Formula; Space group; Case; Method; Electron work function [eV]
HfMn2P2; -; (100) film, about 8 Å thick (on the ordered crystal's own axes); DFT (PBEsol); 4.5
Al3 Ca3 Ni1 Si2; P-62m; (10-10) face, 5.9 Å film; DFT (r2SCAN); 3.4
B2 ScAg; -; (110) face, 9.6 Å film; DFT (PBEsol); 3.7
N1 Rh1 Zr3; -; slab model of the (110) surface, about 9 Å thick (on the ordered crystal's own axes), with Ti for the outermost Zr; DFT (r2SCAN); 3.5